DFT results

When a sheet of MoS2 is calculated with WC, the electron affinity χ is 4.38 eV.